V9Au2Al in Pmmm by r²SCAN → magnetic polarization J 0.010 T, spin polarization of the density of states at the Fermi level 2 %
VBa2Si2O8 in P4bm by r²SCAN+U → G-modulus 44.2 GPa, Young's modulus of elasticity 114 GPa, Poisson's coefficient ν 0.29, theoretical density 4.47 g/cm^3, bulk modulus B 83.1 GPa, universal elastic anisotropy index 0.81